Relaxed structures from a DFT study of randomly placed P atoms on Al sites in Al3Sc (Pm-3m); 12.0 per 100 lattice sites, or 16% of the Al sites

They can include metastable forms, forms that only their symmetry keeps from distorting, and reference structures, such as a clean host or a free molecule. Many lattices were held, and may come from another functional. Learned potentials proposed many of the starting structures, and made any amorphous part.

A periodic cell (131 Al, 25 P and 52 Sc atoms), relaxed in PBEsol with the lattice free:
208
Lattice="0.0211 8.0868 -12.2598 0.0116 12.0909 8.1471 16.1953 0.0237 -0.0124" pbc="T T T"
Al 10.184 8.044 -10.28
Al 2.014 8.07 -10.301
Al 12.206 10.017 -10.29
Al 4.051 10.054 -10.255
Al 16.177 10.05 -10.321
Al 14.168 8.038 -10.223
Al 6.089 8.061 -10.223
Al 8.15 10.04 -10.217
P 2.043 6.183 -8.499
P 14.16 10.056 -8.467
Al 14.166 6.08 -8.155
Sc 16.143 8.123 -8.16
Al 6.2 10.041 -8.191
Al 1.952 10.067 -8.214
Al 10.181 10.176 -8.154
Sc 12.262 12.041 -8.197
Sc 16.085 12.028 -8.203
Sc 8.161 12.133 -8.225
Al 1.981 14.046 -8.154
Al 6.036 14.067 -8.237
Al 14.194 14.14 -8.17
Al 6.1 6.135 -8.142
Sc 8.373 7.984 -8.066
Sc 3.981 8.083 -8.111
Sc 12.03 8.054 -8.067
Sc 4.046 11.978 -8.141
P 10.202 5.952 -7.949
P 10.382 16.036 -6.472
P 4.473 10.029 -6.282
P 7.914 13.917 -6.331
Al 12.205 14.227 -6.262
Al 1.988 12.039 -6.152
Al 6.11 12.09 -6.212
Al 4.036 14.04 -6.181
Al 2.006 16.057 -6.195
Al 6.021 16.115 -6.227
Al 14.24 16.209 -6.183
Al 6.055 4.115 -6.083
Al 14.188 4.076 -6.145
Al 12.141 6.027 -6.072
Al 6.203 8.115 -6.139
Al 14.108 8.132 -6.069
Al 1.928 8.155 -6.146
Al 8.159 10.19 -6.126
Al 12.107 10.244 -6.052
Al 16.086 10.153 -6.136
Al 10.127 12.256 -6.138
Al 0.041 14.08 -6.132
P 2.06 4 -6.013
Al 8.151 6.031 -6.039
Al 4.078 6.193 -6.023
Al 16.125 6.211 -6.043
P 10.139 8.487 -6.018
Al 14.169 12.199 -6.039
Sc 8.288 15.835 -4.508
P 1.929 10.145 -4.405
Sc 12.277 19.928 -4.253
Sc 3.944 8.298 -4.197
Sc 4.118 16.091 -4.158
Sc 12.05 16.18 -4.236
Sc 12.086 3.945 -4.083
Sc 8.182 3.984 -4.052
Sc 0.056 4.08 -4.14
Al 6.124 6.119 -4.05
Al 14.144 6.123 -4.061
Al 1.965 6.205 -4.065
Sc 8.221 8.089 -4.125
Sc 12.042 8.13 -4.12
Al 6.189 10.05 -4.091
Al 10.083 10.298 -4.063
Sc 4.211 12.017 -4.11
Sc 7.908 12.374 -4.091
Al 2.12 14.04 -4.145
Al 14.203 14.224 -4.124
Sc 16.195 16.151 -4.073
Al 2.051 18.065 -4.14
Al 6.124 18.134 -4.127
Al 10.063 18.116 -4.112
Sc 3.984 4.197 -4.026
Al 10.156 6.008 -4.031
Sc 16.185 8.342 -3.964
Al 14.032 10.202 -4.044
Sc 12.053 12.396 -3.96
Sc 0.044 12.034 -3.9
P 10.018 14.103 -3.694
P 6.069 14.322 -3.748
P 14.233 18.123 -3.741
Al 12.16 1.936 -2.052
Al 16.197 2.11 -2.072
Al 14.157 4.035 -2.092
Al 1.962 4.133 -2.069
P 4.376 6.123 -2.09
Al 16.129 6.153 -2.07
Al 6.108 8.045 -2.063
Al 8.085 10.068 -2.051
Al 2.229 12.13 -2.099
P 0.205 14.14 -2.107
Al 2.113 16.085 -2.136
Al 10.086 16.093 -2.118
Al 0.038 18.15 -2.051
Al 8.102 18.119 -2.146
Al 4.086 18.177 -2.149
Al 8.114 2.017 -1.994
Al 4.052 2.139 -2.046
Al 10.147 4.032 -1.99
Al 6.128 4.075 -2.029
Al 8.118 6.056 -2.032
Al 12.162 6.086 -2.024
Al 2.007 8.092 -2.042
Al 10.15 8.093 -1.996
Al 14.107 8.149 -1.998
Al 4.143 10.007 -2.025
Al 12.096 10.179 -2.024
P 6.106 11.701 -1.973
Al 10.005 12.212 -1.99
Al 14.117 12.183 -2.027
Al 4.16 14.182 -2.016
Al 8.008 14.234 -1.956
P 12.573 14.228 -1.987
Al 6.095 16.221 -2.012
Al 14.259 16.169 -2.01
Al 12.168 18.11 -2.05
P 15.918 10.144 -1.949
Sc 0.101 12.174 -0.214
Al 14.169 1.936 -0.05
Sc 3.958 4.175 -0.083
P 1.879 5.977 -0.104
Sc 4.163 12.118 -0.083
Sc 7.964 12.126 -0.052
Sc 12.095 16.118 -0.086
Al 6.043 2.015 0.009
Al 10.168 1.953 -0.017
Al 2.005 2.062 -0.037
Sc 8.13 4.018 0.021
Sc 12.165 4.011 -0.02
Sc 16.19 4.067 -0.035
Al 6.112 6.032 0.006
Al 14.175 6.04 -0.031
Al 10.174 6.08 0.026
Sc 3.855 7.867 0.024
Sc 8.105 8.046 0.011
Al 6.047 9.963 -0.002
Al 2.092 10.14 -0.038
Al 10.026 10.122 0.002
Al 14.22 10.171 -0.024
Sc 12.107 12.142 -0.001
Al 2.128 14.11 -0.024
Al 10.074 14.128 -0.007
Al 14.261 14.183 -0.033
Sc 0.237 16.212 0.04
Sc 8.182 16.25 0.017
Sc 0.114 8.043 0.131
Sc 12.233 8.199 0.146
Al 6.033 14.285 0.053
Sc 3.867 16.324 0.113
P 14.247 7.726 1.91
P 11.751 10.179 1.91
Al 0.085 10.256 1.928
Al 14.264 12.178 1.92
Al 6.053 3.978 2.021
Al 10.176 4.006 2.023
Al 14.162 3.986 1.95
Al 16.193 5.925 2.048
Al 8.118 6.041 2.036
Al 6.05 8.026 2.034
Al 4.054 10.123 2.017
Al 2.088 12.14 2
Al 10.045 12.11 1.982
Al 0.052 14.095 1.992
Al 12.199 14.107 1.978
Al 8.051 14.156 1.989
Al 10.155 16.106 2.044
Al 1.991 3.945 2.055
Al 4.009 5.943 2.083
Al 12.187 6.035 2.055
Al 10.105 8.101 2.07
P 2.04 8.329 2.09
Al 8.058 10.064 2.06
Al 6.061 12.121 2.07
Al 4.079 14.149 2.051
P 14.494 10.37 3.676
Sc 16.13 8.155 3.828
Sc 12.543 8.534 3.785
Sc 12.193 11.935 3.938
Al 10.261 6.082 4.033
Sc 3.97 8.005 3.998
Al 2.046 10.073 4.039
Al 6.06 10.067 4.041
Al 14.192 14.099 4.028
Al 2.062 14.195 4.019
Al 10.06 10.039 4.078
Sc 8.173 12.168 4.065
Al 6.075 14.162 4.069
Sc 8.137 7.934 4.201
Sc 0.154 12.128 4.154
Sc 3.989 12.14 4.156
P 10.154 14.074 4.221
Al 0.018 9.981 6.032
P 12.408 10.139 5.967
Al 14.232 11.989 5.971
Al 4.042 10.005 6.068
Al 8.038 10.084 6.078
Al 6.072 12.089 6.093
Al 10.159 12.057 6.084
P 2.037 12.161 6.093
Sc 0.026 11.979 8.015
Sc 3.949 12.089 8.01
Sc 8.113 12.08 8.113

A periodic cell (131 Al, 25 P and 52 Sc atoms), relaxed in PBEsol with the lattice free:
208
Lattice="-12.2042 -8.1341 -3.9909 -8.1451 4.0513 12.0313 -4.0883 12.2767 -8.0723" pbc="T T T"
P -14.221 3.798 -10.272
Al -12.276 6.207 -9.979
Sc -15.969 3.931 -8.144
Sc -12.465 4.037 -8.125
Sc -12.326 8.303 -8.05
Al -6.069 10.227 -8.11
Al -14.274 6.202 -8.005
Al -10.281 6.172 -7.951
Sc -8.191 8.222 -8.029
P -14.252 1.987 -7.724
Al -4.079 10.105 -6.167
P -12.054 -1.859 -6.125
Al -10.153 0.09 -6.053
Al -18.219 4.143 -6.074
Al -16.309 6.145 -6.057
Al -14.281 0.032 -5.978
Al -8.171 2.104 -6.039
Al -10.265 4.161 -5.984
Al -8.193 6.128 -5.977
Al -6.121 8.147 -6.023
Al -14.328 8.195 -6.024
Al -10.164 8.17 -5.968
Al -8.112 10.163 -6.024
Al -6.062 12.2 -5.981
Al -16.234 2.121 -5.937
Al -12.241 2.163 -5.934
Al -14.215 4.184 -5.89
Al -12.21 6.237 -5.908
Sc -8.193 12.236 -4.169
Sc -16.339 -0.024 -4.074
Sc -12.216 0.002 -4.101
Al -6.024 2.042 -4.068
Sc -4.012 4.045 -4.127
Al -18.357 6.177 -4.069
Al -14.352 10.182 -4.052
Al -14.164 -2.053 -3.979
Al -10.196 -2.011 -4.013
Sc -8.133 0.116 -3.96
Al -14.256 2.018 -3.966
Al -18.227 2.137 -3.987
Al -10.237 2.101 -4.023
Al -6.07 6.036 -4.009
Al -14.287 6.327 -3.976
Sc -16.398 8.227 -4.048
Sc -4.065 8.215 -3.967
P -9.809 10.175 -3.963
Al -6.031 10.239 -4.045
Sc -12.203 -7.992 -3.878
Sc -8.117 3.988 -3.932
Sc -16.186 4.163 -3.892
Al -10.114 6.086 -3.947
Sc -8.079 8.143 -3.813
Sc -12.35 4.259 -3.729
Sc -11.795 8.394 -3.629
Sc -12.463 -4.476 -3.49
Al -10.2 0.05 -2.069
Al -3.994 2.026 -2.102
Al -20.415 6.217 -2.094
Al -18.459 8.232 -2.124
Al -16.427 10.257 -2.096
Al -10.097 12.198 -2.052
Al -8.121 14.208 -2.088
P -10.192 -3.775 -2.02
Al -16.239 -2.001 -1.97
Al -12.164 -1.902 -2.049
Al -18.25 0.029 -1.994
Al -14.247 0.024 -2.003
Al -5.961 0.035 -2.015
Al -16.267 2.005 -1.977
Al -12.231 2.015 -2.013
P -7.697 2.018 -2.035
P -14.366 3.739 -1.965
Al -10.164 4.01 -1.983
Al -5.961 4.016 -2.003
Al -1.94 4.087 -2.004
Al -18.3 4.158 -2.018
Al -8.003 5.932 -1.957
Al -4.038 6.014 -2.02
Al -16.381 6.259 -2.004
P -12.683 6.386 -1.993
P -6.049 7.796 -2.04
Al -14.437 8.278 -2.024
P -12.685 10.25 -2.009
Al -7.996 10.282 -2.047
Al -6.164 -4.017 -1.902
Al -8.114 -1.897 -1.949
P -14.425 -3.816 -1.831
P -9.889 7.995 -1.779
P -12.338 -6.329 -1.656
P -2.062 1.91 -0.403
Sc -12.221 -4.068 -0.185
Sc -12.334 4.23 -0.208
Sc -12.092 8.302 -0.212
P -18.424 10.27 -0.16
Sc -20.362 4.126 -0.065
Al -22.44 6.114 -0.132
Sc -7.93 8.1 -0.08
Al -10.003 10.165 -0.095
Sc -12.212 12.032 -0.065
Sc -8.099 12.239 -0.059
Al -10.219 14.209 -0.11
Al -14.21 -1.966 0.01
Al -10.181 -1.931 -0.009
Sc -12.131 0.083 0.029
Sc -8.144 0.22 -0.034
Al -14.248 2.049 -0.016
Al -18.295 2.122 -0.023
Al -5.949 2.062 0.027
P -10.3 2.154 0.029
Sc -8.161 3.905 -0.001
Sc -16.242 4.26 -0.007
Al -6.04 5.954 0.026
Al -10.16 6.1 -0.035
Al -18.448 6.216 -0.036
Al -14.306 6.296 -0.037
Sc -16.492 8.237 0.048
Sc -20.414 8.304 -0.027
Al -14.459 10.207 -0.018
Al -14.197 -6.158 0.057
Al -6.093 -1.951 0.075
Sc -16.276 0 0.068
Sc -3.936 0.056 0.063
Sc -3.873 3.987 0.059
Sc -16.328 -3.957 0.193
P -6.011 0.154 1.804
Al -22.434 4.107 1.911
Al -20.459 6.113 1.909
Al -12.206 6.209 1.92
P -8.407 6.196 1.936
Al -14.288 8.218 1.926
Al -10.176 8.187 1.918
P -12.46 10.14 1.876
Al -8.088 10.192 1.938
Al -14.365 12.248 1.927
Al -10.139 12.226 1.905
Al -12.233 14.277 1.866
Al -14.184 -4.115 1.967
Al -12.214 -2.059 1.968
P -16.38 -1.903 1.972
Al -18.385 0.136 1.996
Al -14.203 0.092 1.989
Al -20.37 2.133 1.963
Al -12.184 2.139 2.026
Al -16.265 2.151 1.973
Al -18.384 4.136 1.976
Al -10.224 4.099 2.019
Al -14.161 4.16 1.978
P -16.338 6.187 1.974
Al -18.475 8.212 2.042
Al -16.417 10.222 2.042
Al -10.11 -0.061 2.063
Al -8.104 2.052 2.115
Al -3.974 2.113 2.095
Al -6.064 4.061 2.052
P -8.455 -2.333 2.19
Sc -16.428 -3.95 3.773
Sc -7.779 -0.392 3.815
Sc -12.252 12.112 3.805
Sc -16.309 0.023 3.916
Sc -16.299 4.237 3.905
Al -10.19 6.21 3.936
Sc -16.336 8.101 3.919
Sc -8.131 8.155 3.9
Sc -12.24 8.266 3.919
Al -10.136 10.212 3.94
Al -14.29 -2.008 3.952
Al -18.404 -1.922 3.988
Sc -12.251 -0.001 3.97
Al -10.142 1.931 4.001
Al -6.08 1.982 4.001
Al -18.286 2.147 4.003
Al -14.255 2.124 3.987
Sc -20.464 4.183 4.028
Al -18.453 6.188 4.011
Al -14.214 6.179 3.974
Al -6.127 6.16 4.013
Al -14.375 10.204 3.992
Sc -20.349 0.177 4.052
Sc -8.155 4.144 4.076
Sc -12.121 4.202 4.15
Al -16.36 -1.991 5.939
Al -8.137 1.737 5.924
P -10.074 3.598 5.95
P -6.223 3.6 5.941
P -12.184 6.233 5.919
Al -10.14 8.22 5.943
Al -18.368 -4.064 5.951
Al -20.338 -1.979 6
Al -10.248 -0.072 5.971
Al -14.329 0.035 5.958
Al -12.237 1.954 5.988
Al -16.317 2.074 6.018
Al -14.315 4.06 5.992
Al -8.156 6.245 5.97
Al -14.306 8.176 5.973
Al -12.232 10.215 5.961
Al -18.366 0.072 6.085
Sc -12.064 4.138 7.782
Sc -8.151 4.063 7.78
Al -10.16 1.888 7.942
Al -18.311 -2.003 8.037
Sc -12.367 -0.077 8.036
Al -14.265 2.07 8.032
Al -10.074 6.17 7.985
Al -10.214 10.24 7.955
Sc -16.31 -0.031 8.117
Al -10.109 4.004 9.894
Al -12.203 2.056 10.008

A periodic cell (131 Al, 25 P and 52 Sc atoms), relaxed in PBEsol with the lattice free:
208
Lattice="-4.014 12.0908 -0.0102 -0.0043 0.0116 -16.5013 -16.0517 -4.0288 -0.0013" pbc="T T T"
Al -9.999 -2.016 -16.499
Sc -4.115 -0.087 -16.492
Al -9.973 2.115 -16.47
Al -6.035 2.093 -16.456
Al -18.109 6.017 -16.49
Al -13.977 6.005 -16.498
Sc -8.102 7.951 -16.468
Al -6.078 10.004 -16.502
Sc -16.155 3.997 -16.45
Sc -11.97 4.053 -16.396
Sc -8.04 4.231 -16.434
Sc -3.916 4.245 -16.365
Sc -11.887 8.044 -16.433
Sc -16.255 0.021 -16.296
Sc -15.964 7.992 -16.339
P -6.047 6.083 -16.053
P -15.829 -2.049 -14.507
Al -12.027 -1.923 -14.482
Al -9.982 0.033 -14.458
Al -2.049 -0.026 -14.524
Al -14.038 0.054 -14.48
Al -4.043 2.045 -14.485
P -16.223 5.932 -14.466
Al -18.06 8.091 -14.507
P -13.906 8.258 -14.473
Al -4.048 10.056 -14.493
Al -8.029 -1.996 -14.435
Al -6.049 0.044 -14.441
Al -16.122 2.086 -14.38
P -12.038 2.07 -14.434
Al -8.013 2.062 -14.441
Al -14.104 4.045 -14.425
Al -18.141 4.056 -14.368
Al -9.988 4.074 -14.367
Al -6.022 4.083 -14.357
Al -12.037 6.048 -14.372
Al -8.03 10.013 -14.424
P -2.11 4.202 -14.314
Al -4.029 6.132 -14.252
Al -9.974 8.026 -14.287
Al -6.042 8.075 -14.3
Al -8.002 6.123 -14.208
Sc -16.047 -3.894 -12.552
Sc -16.112 -0.065 -12.55
Sc -15.946 8.009 -12.619
Sc -12.048 0.085 -12.462
Sc -4.016 0.051 -12.496
Al -2.047 2.016 -12.459
Al -10.045 10.11 -12.451
Al -5.989 10.149 -12.484
Al -13.945 -1.987 -12.388
Al -10.034 -1.957 -12.379
Sc -8.024 0.003 -12.401
Al -10.003 2.018 -12.352
Al -6.026 2.018 -12.386
Sc -12.059 3.963 -12.411
Sc -3.984 4.037 -12.397
Al -18.111 6.141 -12.42
Sc -12.027 8.065 -12.366
Al -14.147 2.011 -12.334
Sc -8.021 4.027 -12.315
Sc -16.157 4.1 -12.317
Al -14.004 6.003 -12.339
Al -10.025 6.03 -12.269
Al -6.016 6.036 -12.287
Al -2.015 6.058 -12.291
Sc -4.004 8.104 -12.177
Sc -8.008 8.188 -12.04
Al -2.012 0.034 -10.505
P -7.996 10.418 -10.523
Al -16.033 -1.998 -10.427
Al -8.011 -1.978 -10.378
Al -5.97 -0.03 -10.371
Al -4 1.99 -10.425
Al -1.966 3.996 -10.391
Al -16.074 6.155 -10.364
Al -18.059 8.123 -10.386
Al -14.035 8.082 -10.363
Al -4.032 10.275 -10.39
Al -12.027 -1.998 -10.323
Al -14.058 -0.025 -10.303
Al -10.045 -0.006 -10.292
Al -16.059 1.915 -10.304
Al -12.076 1.978 -10.289
Al -8.027 1.968 -10.311
P -18.104 3.839 -10.277
Al -14.088 4.025 -10.328
Al -10.054 3.986 -10.285
Al -5.983 3.983 -10.3
Al -3.997 5.898 -10.259
Al -12.044 6.002 -10.316
P -10.054 7.769 -10.301
P -5.966 7.751 -10.299
Al -8.02 5.94 -10.247
P -1.954 1.997 -8.734
Sc -8.008 8.486 -8.62
Sc -16.189 4.064 -8.379
Sc -11.85 8.167 -8.359
Sc -4.119 8.195 -8.422
Al -14.134 -2.096 -8.319
Al -9.951 -2.01 -8.267
Sc -7.916 -0.082 -8.253
Sc -3.889 -0.036 -8.319
Al -5.992 1.928 -8.332
Al -14.097 2.037 -8.264
Sc -12.055 4.025 -8.275
Sc -8.006 3.969 -8.263
Al -9.973 6.036 -8.274
Al -6.023 6.023 -8.299
Al -2.038 5.97 -8.284
Al -14.041 6.088 -8.322
Al -18.127 6.16 -8.266
Sc -16.083 -0.103 -8.163
Sc -0.217 0.036 -8.25
Al -10.052 1.95 -8.237
Sc -3.901 3.798 -8.225
Sc -16.041 8.14 -8.218
Sc -12.144 -0.119 -8.021
P -9.972 10.147 -7.784
P -6.041 10.175 -7.777
Al -4.039 6.02 -6.357
Al -16.101 2.081 -6.268
Al -18.141 4.039 -6.288
Al -6.001 3.992 -6.341
Al -14.1 4.068 -6.274
Al -16.076 6.047 -6.266
Al -11.995 6.077 -6.294
Al -7.997 6.082 -6.338
Al -13.963 8.068 -6.27
Al -6.048 8.077 -6.266
P -11.896 -2.133 -6.168
Al -9.967 -0.014 -6.172
Al -5.987 0.077 -6.155
P -14.159 0.176 -6.22
P -4.017 1.948 -6.211
Al -8.026 1.995 -6.213
Al -12.054 2.074 -6.198
Al -10.013 4.032 -6.203
Al -2.033 3.987 -6.169
Al -18.1 8.052 -6.188
Al -9.947 8.098 -6.169
Al -16.049 -2.07 -6.121
Al -12 10.079 -6.106
Al -4.047 10.091 -6.122
Al -2.064 0.095 -6.037
Al -8.022 10.132 -6.042
P -5.94 6.002 -4.513
P -2.142 6.011 -4.367
Sc -12.115 -0.071 -4.321
Sc -16.074 0.063 -4.221
Al -14.076 2.075 -4.168
Sc -4.13 3.947 -4.206
Sc -7.849 4.032 -4.176
Sc -16.072 4.06 -4.164
Sc -12.131 4.113 -4.166
Al -18.028 6.039 -4.163
Al -9.992 6.011 -4.17
Sc -15.946 8.008 -4.196
Al -14.065 -2.074 -4.073
Al -10.003 -2.037 -4.095
Sc -4.132 0.21 -4.098
Al -10.053 2.064 -4.145
Sc -12.092 7.975 -4.146
Sc -7.915 7.963 -4.145
Sc -4.031 8.003 -4.129
Al -10.036 10.099 -4.112
Al -6.071 10.086 -4.095
Sc -8.033 0.092 -4.034
Al -1.988 2.051 -4.003
Sc -4.033 12.039 -4.017
P -14.059 6.039 -3.74
P -6.061 2.124 -3.64
Al -4.023 6.014 -2.189
Al -10.005 8.034 -2.207
Al -11.983 -2.026 -2.09
P -10.077 -0.113 -2.058
Al -14.048 0.003 -2.095
Al -16.067 1.999 -2.126
Al -12.033 2.053 -2.083
Al -10.016 4.044 -2.13
Al -2.031 4.047 -2.113
Al -18.07 4.051 -2.122
Al -8.003 6.019 -2.146
Al -12.016 10.015 -2.095
Al -8.062 10.044 -2.11
P -4.168 10.065 -2.074
Al -16.05 -1.973 -2.006
Al -6.056 0.009 -2.019
Al -2.097 -0.01 -2.021
Al -8.02 2.105 -1.973
Al -14.053 4.025 -1.99
Al -16.022 6.029 -1.978
Al -12.013 6.032 -2.041
Al -14.008 8.045 -1.97
Al -17.97 8.066 -2.042
Al -6.041 8.07 -2.037
Al -4.04 2.084 -1.93
Al -5.987 4.072 -1.897
P -2.025 6.052 -0.475
P -9.975 6.062 -0.384
P -10.035 10.016 -0.28
Al -13.976 -1.985 -0.062
Sc -8.032 -0.035 -0.05
Sc -11.952 0.101 -0.012
Al -14.127 1.994 -0.038
Al -2.069 1.971 -0.023
Sc -4.026 7.91 -0.022
Sc -4.023 12.072 -0.042
